Calculated properties

Task: estimate the DFT-r2SCAN result for an O atom (bonded to 2 Ga and 1 Zn; 3.55 Å from the defect) at an O vacancy holding two H (charge +2; as one H on metal and a hydroxyl; the missing O was bonded to 3 Ga; nearest metals Ga at 1.9 Å, Ga at 2.0 Å, Ga at 2.1 Å, Zn at 3.0 Å and Ga at 3.1 Å) in amorphous Ga-Zn oxide (Ga:Zn = 5:1) (remark: not checked against measurements; a learned potential made the glass; without the cell's charged background, about 0.2 eV higher per unit of positive charge; with the core hole its sign may differ).
Answer: O 1s binding energy shift without final-state effects, relative to the O average in the defect-free film 0.37 eV and initial-state chemical shift of the O 1s XPS binding energy from the same atom's defect-free value -0.10 eV

Task: estimate the DFT-r2SCAN result for an O atom (bonded to 3 Ga; 3.76 Å from the defect) at interstitial H (charge +1; as a hydroxyl; nearest metals Ga at 2.4 Å, Ga at 2.5 Å, Ga at 2.5 Å, Ga at 2.6 Å and In at 3.2 Å) in amorphous indium gallium oxide with an atomic In:Ga ratio of 1:1 (remark: not checked against measurements; a learned potential made the glass; without the cell's charged background, about 0.2 eV higher per unit of positive charge; with the core hole its sign may differ).
Answer: O 1s binding energy shift without final-state effects, relative to the O average in the defect-free film -0.06 eV and initial-state chemical shift of the O 1s XPS binding energy from the same atom's defect-free value 0.18 eV

Q: What does DFT-r2SCAN give for an O atom (bonded to 4 In; 3.95 Å from the defect) at an O vacancy holding one H (charge -1; as H on metal; the missing O was bonded to 2 In, 1 Ga and 1 Zn; nearest metals Ga at 2.1 Å, In at 2.1 Å, Zn at 2.5 Å, In at 2.5 Å and In at 3.6 Å) in amorphous In-Ga-Zn oxide (In:Ga:Zn = 3:2:1) (remark: not checked against measurements; a learned potential made the glass; metals trap two of the electrons, and in HSE06 such forms are almost never as stable as charge +1; includes a lasting rearrangement of the glass; without the cell's charged background, about 0.2 eV higher per unit of positive charge; with the core hole its sign may differ)?
A: The O 1s binding energy shift without final-state effects, relative to the O average in the defect-free film is -0.25 eV and the initial-state chemical shift of the O 1s XPS binding energy from the same atom's defect-free value is 0.06 eV.

Task: estimate the DFT-r2SCAN result for an O atom (bonded to 2 In, 1 Ga and 1 Zn; 3.10 Å from the defect) at an O vacancy (charge 0; the missing O was bonded to 1 In, 1 Ga and 1 Zn; nearest metals Ga at 1.7 Å, Zn at 1.7 Å, In at 2.2 Å, In at 3.0 Å and Zn at 3.3 Å) in non-crystalline In–Ga–Zn oxide with [In]:[Ga]:[Zn] = 2:1:3 (remark: not checked against measurements; a learned potential made the glass; with the core hole its sign may differ).
Answer: O 1s binding energy shift without final-state effects, relative to the O average in the defect-free film 0.35 eV and initial-state chemical shift of the O 1s XPS binding energy from the same atom's defect-free value 0.04 eV